Calculations on F-43m AlAs(100) on I-42m Cu2CdSnS4(001) with r²SCAN+rVV10 yield an ideal work of separation of 1.49 J/m², a shortest nearest-neighbor distance across the interface of 2.34 Å and an interface dipole Δ of 0.978 eV.
Calculations on a tetragonal GeO₂(101)/monoclinic LaNbO₄(110) junction with r²SCAN+rVV10 with HSE06 band edges yield a valence-band offset (GeO₂ minus LaNbO₄) of -0.410 eV and a conduction-band offset (GeO₂ minus LaNbO₄) of -1.92 eV.
Calculations on Al₃Hf on top of HfSiO₄ with r2SCAN (remark: a learned potential made the glass) yield a separated-electrode WF of 4.15 eV and an unrelaxed Wad of 1.13 J/m².
With r²SCAN+rVV10, we obtain for cubic CaF₂(111) on an orthorhombic Si₂N₂O(010) substrate an ideal work of separation of 1.35 J/m², a shortest nearest-neighbor distance across the interface of 1.67 Å and an interface dipole Δ of -1.98 eV.
Calculations on orthorhombic ScGe₂(021) on a rhombohedral InGaZnO₄(11-20) substrate with r²SCAN+rVV10 yield a shortest nearest-neighbor distance across the interface of 1.95 Å and an interface dipole Δ of 0.475 eV.
Calculations on P42/nmc ZrO2(100) on F-43m InAs(110) with r²SCAN+rVV10 yield an ideal work of separation of 0.845 J/m², a shortest nearest-neighbor distance across the interface of 2.04 Å and an interface dipole Δ of -1.52 eV.
Calculations on β-Al₀.₅In₀.₂₅Ga₁.₂₅O₃/β-AlIn₀.₂₅Ga₀.₇₅O₃ on a (001) β-Al₀.₅In₀.₂₅Ga₁.₂₅O₃ substrate with a dielectric-dependent hybrid with spin–orbit coupling yield a conduction-band offset (β-AlIn₀.₂₅Ga₀.₇₅O₃ minus β-Al₀.₅In₀.₂₅Ga₁.₂₅O₃) of 0.336 eV, a calculated Eg(β-Al₀.₅In₀.₂₅Ga₁.₂₅O₃) of 5.11 eV and a calculated Eg(β-AlIn₀.₂₅Ga₀.₇₅O₃) of 5.65 eV.
Calculations on GaAs₀.₆₈₇₅P₀.₃₁₂₅/Al₀.₁₈₇₅Ga₀.₈₁₂₅As on a (001) GaAs substrate with HSE06 with spin–orbit coupling yield a conduction-band offset (Al₀.₁₈₇₅Ga₀.₈₁₂₅As minus GaAs₀.₆₈₇₅P₀.₃₁₂₅) of -0.0404 eV, a valence-band offset (GaAs₀.₆₈₇₅P₀.₃₁₂₅ minus Al₀.₁₈₇₅Ga₀.₈₁₂₅As) of 0.0248 eV, a calculated Eg(GaAs₀.₆₈₇₅P₀.₃₁₂₅) of 1.55 eV and a calculated Eg(Al₀.₁₈₇₅Ga₀.₈₁₂₅As) of 1.53 eV.
Calculations on hexagonal Be(0001) on a trigonal HfTe₂(0001) substrate with r²SCAN+rVV10 yield an ideal work of separation of 0.344 J/m², a shortest nearest-neighbor distance across the interface of 2.95 Å and a work function difference (Be minus HfTe₂) of 0.569 eV.
Calculations on rhombohedral Bi₄Se₃(0001) on top of hexagonal K₃As(0001) with r²SCAN+rVV10 with HSE06 band edges (remark: this method failed a lab check: a barrier's change between two metals on one substrate) yield an n-type Schottky barrier of 0.408 eV and a p-type Schottky barrier of 0.321 eV.
Calculations on cubic LaSe(100) on an orthorhombic CuSe₂(101) substrate with r²SCAN+rVV10 yield an ideal work of separation of 1.83 J/m², a shortest nearest-neighbor distance across the interface of 2.97 Å and a work function difference (LaSe minus CuSe₂) of -3.01 eV.
With r²SCAN+rVV10, we obtain for cubic Au(110) on a rhombohedral RbSmS₂(10-14) substrate a shortest nearest-neighbor distance across the interface of 2.42 Å and an interface dipole Δ of 1.81 eV.
With r²SCAN+rVV10 with HSE06 band edges, we obtain for a cubic KBr(100)/orthorhombic AlGaN₂(010) [wurtzite (10-10)] junction a valence-band offset (KBr minus AlGaN₂) of -1.29 eV and a conduction-band offset (KBr minus AlGaN₂) of -0.165 eV.
Calculations on β-Al0.75Ga1.25O3/β-AlIn0.5Ga0.5O3 on β-Al0.75Ga1.25O3(010) with a dielectric-dependent hybrid with spin–orbit coupling yield a conduction-band offset (β-AlIn₀.₅Ga₀.₅O₃ minus β-Al₀.₇₅Ga₁.₂₅O₃) of -0.892 eV, a calculated Eg(β-Al₀.₇₅Ga₁.₂₅O₃) of 5.97 eV and a calculated Eg(β-AlIn₀.₅Ga₀.₅O₃) of 5.19 eV.
Calculations on the VS₂/1L antimonene junction with r²SCAN+rVV10 with HSE06 band edges (remark: this method failed a lab check: a barrier's change between two contacts, against spectra) yield an n-type Schottky barrier of 1.43 eV and a p-type Schottky barrier of 0.0424 eV.
With r²SCAN with HSE06 band edges, we obtain for Zr on top of CdS(10-10) (remark: this method failed a lab check: a barrier's change between two contacts on one III–V crystal; this method failed a lab check: a barrier's change between two nitrides or other such compounds on Si or Ge) an n-type Schottky barrier of 0.0521 eV and a p-type Schottky barrier of 2.11 eV.
With r²SCAN+rVV10, we obtain for W(110) [Im-3m] on a cubic HoAuSn(110) substrate a shortest nearest-neighbor distance across the interface of 2.74 Å and an interface dipole Δ of 1.03 eV.
With r²SCAN+rVV10 with HSE06 band edges, we obtain for the SnO/WSSe vdW heterojunction (remark: this method failed a lab check: barrier for holes) a valence-band offset (WSSe minus SnO) of 0.902 eV.
With r²SCAN+rVV10, we obtain for orthorhombic CoB(001) on a cubic HfMo₂(111) substrate an ideal work of separation of 5.81 J/m², a shortest nearest-neighbor distance across the interface of 2.28 Å and a work function difference (CoB minus HfMo₂) of 1.42 eV.
With r²SCAN+rVV10 with HSE06 band edges, we obtain for hexagonal Zr(10-10) on top of tetragonal Ba₄As₂O(001) (remark: this method failed a lab check: a barrier's change between two metals on one substrate) an n-type Schottky barrier of 0.00526 eV and a p-type Schottky barrier of 1.13 eV.
With r²SCAN+rVV10, we obtain for orthorhombic GaO₂H(100) on a rhombohedral Bi₂Te₂S(0001) substrate an ideal work of separation of 0.228 J/m², a shortest nearest-neighbor distance across the interface of 3.23 Å and an interface dipole Δ of 0.0374 eV.
With r²SCAN+rVV10, we obtain for hexagonal Si₃N₄(11-20) on a tetragonal CdGeAs₂(101) substrate an ideal work of separation of 2.16 J/m², a shortest nearest-neighbor distance across the interface of 1.87 Å and an interface dipole Δ of 0.929 eV.
Calculations on monolayer GaTe on HfTe2 with r²SCAN+rVV10 with HSE06 band edges (remark: this method failed a lab check: a barrier's change between two contacts, against spectra) yield an n-type Schottky barrier of 1.27 eV and a p-type Schottky barrier of 0.854 eV.
With r²SCAN+rVV10, we obtain for Immm CsO(011) on P3221 SiO2(10-10) an ideal work of separation of 0.730 J/m², a shortest nearest-neighbor distance across the interface of 2.62 Å and an interface dipole Δ of -5.51 eV.